Calculated properties

Formula & Case & Method & Remark & Result \\
\hline
Mn at the Σ5 (310)[001] symmetric tilt grain boundary in fcc Ir & substituting for Ir 0.6 Å from the boundary plane, one solute atom per 0.94 nm² & r2SCAN & this method missed its lab check & segregation energy from a substitutional site in bulk Ir (negative if bound) 0.36 eV \\
Cu at the coincidence interface of Ir(111) with N-terminated TiN(111) & one solute atom per 1.02 nm², matched at 16:13 surface cells, rotated by 13.9°, TiN strained by 0.8% and 0.8% & r2SCAN & not checked against measurements; an idealized interface, with no sites tried inside the TiN & segregation energy from a substitutional site in bulk Ir (negative if bound) (most stable site) -0.92 eV \\
S at the CSL interface of Ir(111) with two graphene layers & most stable interstitial site, one solute atom per 0.83 nm², matched at 13:16 surface cells, rotated by 13.9°, graphene strained by -0.5% and -0.5% & r2SCAN+rVV10 & not checked against measurements; an idealized interface, with no sites tried inside the graphene & segregation energy from a substitutional site in bulk Ir (negative if bound) -3.58 eV \\
interfacial O at coincident Ir(111)/Ti(0001) & areal solute density 1/1.02 nm⁻², commensurate 16:13 surface cells, θ = 13.9°, ε(Ti) = 2.7%, 2.7% & r2SCAN & not checked against measurements; an idealized interface, with no sites tried inside the Ti; the interface's composition is only metastable; a lower structure may exist; a lower, rearranged form isn't counted & segregation energy from a substitutional site in bulk Ir (negative if bound) (most stable site) -6.74 eV \\
Ti at the coincidence interface of Ir(111) with O-terminated α-quartz SiO2(0001) & substituting for Ir 0.8 Å from the interface plane, towards the SiO2, one solute atom per 0.83 nm², matched at 13:4 surface cells, rotated by 13.9°, SiO2 strained by -0.4% and -0.4% & r2SCAN & not checked against measurements; an idealized interface, with no sites tried inside the SiO2; the partner has distorted; the solute relaxes over 1 Å off that site & segregation energy from a substitutional site in bulk Ir (negative if bound) -1.82 eV \\